| compound | space group | case | functional | remark | result |
|---|---|---|---|---|---|
| LaRhNiSi2 | I-4m2 | Al atom occupying a Ni lattice site, 1 in 5 | DFT-r2SCAN | - | mean density of states in a window of roughly ±0.4 eV centred on E_F 0.660 states/eV per atom |
| Hf3Rh4Pt | P4/mmm | - | DFT-r2SCAN | - | mean density of states in a window of roughly ±0.4 eV centred on E_F 0.373 states/eV per atom |
| cobalt monoselenide (CoSe) | P-3m1 | neutral interstitial H, 36-atom cell | DFT (LDA) | - | mean density of states in a window of roughly ±0.4 eV centred on E_F 0.929 states/eV per atom |
| Sc3Ni4Ge2Si2 | Immm | neutral Si-on-Ge antisite, 33-atom cell | HSE12 | - | mean density of states in a window of roughly ±0.4 eV centred on E_F 0.252 states/eV per atom |
| CaPtSi | P213 | Ga substituting for Si, 1 in 16 | HSE03 | - | mean density of states in a window of roughly ±0.4 eV centred on E_F 0.244 states/eV per atom |
| NpSi3 | P4/mmm | - | MS-B86bl | - | mean density of states in a window of roughly ±0.4 eV centred on E_F 1.105 states/eV per atom; maximum local spin moment 2.391 μB |
| Al3B4N6As | R3m | Ge atom occupying a B lattice site (site 1 of 4), 25% Ge | DFT (LDA) | - | mean density of states in a window of roughly ±0.4 eV centred on E_F 0.170 states/eV per atom |
| EuB3O6 | C2/c | - | DFT-PBEsol | - | mean density of states in a window of roughly ±0.4 eV centred on E_F 0.734 states/eV per atom; DOS spin polarization near E_F 97.08 %; maximum local spin moment 6.092 μB |
| ZrTa3Nb4 | P4/mmm | neutral Zr vacancy defect, 32-atom cell | r²SCAN+D3(BJ)-ATM+SOC | - | mean density of states in a window of roughly ±0.4 eV centred on E_F 1.206 states/eV per atom |
| In2SnBi2 | C2/m | Cd substituting for In (2-fold site), 1 in 12 | BEEF-vdW | doubtful | mean density of states in a window of roughly ±0.4 eV centred on E_F 0.453 states/eV per atom |
| CrCoPt2 | P4/mmm | - | DFT-r2SCAN | - | mean density of states in a window of roughly ±0.4 eV centred on E_F 0.794 states/eV per atom; DOS spin polarization near E_F 21.68 %; maximum local spin moment 3.129 μB |
| LaYNi4Ga2 | P-6m2 | neutral antisite La on the Ni sublattice (next to 3 Ga, 1 La, 3 Ni and 3 Y), 32-atom cell | HSEsol | - | mean density of states in a window of roughly ±0.4 eV centred on E_F 0.512 states/eV per atom |
| Fe2CoPt3 | P4/mmm | Pd atom occupying a Pt lattice site (site 3 of 4), 8.33% Pd | optPBE-vdW | - | mean density of states in a window of roughly ±0.4 eV centred on E_F 0.936 states/eV per atom; DOS spin polarization near E_F -42.86 %; net spin magnetic moment per cell 34.05 μB; maximum local spin moment 2.834 μB |
| TiMo2Se6 | P3m1 | Sb atom occupying a Se lattice site (site 6 of 6), 1 in 24 | rVV10 | - | mean density of states in a window of roughly ±0.4 eV centred on E_F 0.389 states/eV per atom |
| Ba2NiO4 | I4/mmm | K atom occupying a Ba lattice site, 25% K | DFT-PBEsol | - | mean density of states in a window of roughly ±0.4 eV centred on E_F 0.885 states/eV per atom; DOS spin polarization near E_F -48.67 %; net spin magnetic moment per cell 2.702 μB; maximum local spin moment 0.555 μB |
| Fe3Co3NiPt | C2/m | - | N12 | - | mean density of states in a window of roughly ±0.4 eV centred on E_F 1.114 states/eV per atom; DOS spin polarization near E_F -35.21 %; maximum local spin moment 2.565 μB; mixing energy relative to Fe3Co3Ni2 and Fe3Co3Pt2 in the Fmmm structure 13.54 meV atom⁻¹ |
| Pt4SSe6Te | Cm | neutral Pt vacancy defect (site 3 of 4), 24-atom cell | DFT (LDA) | - | mean density of states in a window of roughly ±0.4 eV centred on E_F 0.484 states/eV per atom |
| Sb3Te2 | C2/m | - | DFT-PBEsol | - | mean density of states in a window of roughly ±0.4 eV centred on E_F 0.469 states/eV per atom |
| Hf3AuCu2Zn3 | P31m | - | DFT-HSE06 | - | mean density of states in a window of roughly ±0.4 eV centred on E_F 0.452 states/eV per atom |
| purple plague (AuAl2) | Fm-3m | - | rev-vdW-DF2 | doubtful | mean density of states in a window of roughly ±0.4 eV centred on E_F 0.339 states/eV per atom |
| 1T-platinum(IV) selenide | P-3m1 | Mg atom occupying a Pt lattice site, 11.1% Mg | r²SCAN+D3(BJ) | - | mean density of states in a window of roughly ±0.4 eV centred on E_F 0.257 states/eV per atom |
| Nb2TiSiC4 | P3m1 | - | MN15-L | - | mean density of states in a window of roughly ±0.4 eV centred on E_F 0.425 states/eV per atom |
| Nb2VMo | F-43m | Hf atom occupying a vanadium lattice site, 1 in 8 | r²SCAN+SOC | - | mean density of states in a window of roughly ±0.4 eV centred on E_F 1.189 states/eV per atom |
| MgPt2Ga | P6_3/mmc | neutral Pt vacancy defect, 32-atom cell | DFT-PBEsol | - | mean density of states in a window of roughly ±0.4 eV centred on E_F 0.380 states/eV per atom |
| L21 MnCo2Ge | - | Ga atom occupying a Ge lattice site, 1 in 8 | DFT-r2SCAN | - | mean density of states in a window of roughly ±0.4 eV centred on E_F 0.420 states/eV per atom; DOS spin polarization near E_F 50.14 %; net spin magnetic moment per cell 39.35 μB; maximum local spin moment 3.217 μB |
| Co9AgCu2 | C2/m | - | DFT-PBEsol | - | mean density of states in a window of roughly ±0.4 eV centred on E_F 1.198 states/eV per atom; DOS spin polarization near E_F -74.36 %; maximum local spin moment 1.763 μB |
| Ag3Ga2Al6 | R-3m | neutral interstitial N, 44-atom cell | DFT-r2SCAN | - | mean density of states in a window of roughly ±0.4 eV centred on E_F 0.289 states/eV per atom |
| Zr6Ti12O | R-3m | - | DFT-r2SCAN | - | mean density of states in a window of roughly ±0.4 eV centred on E_F 1.067 states/eV per atom |
| CaCu6Al6 | C2/m | neutral Al vacancy defect (site 2 of 3), 26-atom cell | DFT-PBEsol | - | mean density of states in a window of roughly ±0.4 eV centred on E_F 0.353 states/eV per atom |
| Zr3W2 | Fmmm | - | DFT-HSE06 | - | mean density of states in a window of roughly ±0.4 eV centred on E_F 1.074 states/eV per atom |
| In2SbSe | P4/mmm | Bi atom occupying an In lattice site (next to 2 Sb and 4 Se), 1 in 16 | DFT-HSE06 | - | mean density of states in a window of roughly ±0.4 eV centred on E_F 0.270 states/eV per atom |
| Hf3Zn3N | Fd-3m | - | r²SCAN+D3(BJ) | - | mean density of states in a window of roughly ±0.4 eV centred on E_F 0.551 states/eV per atom |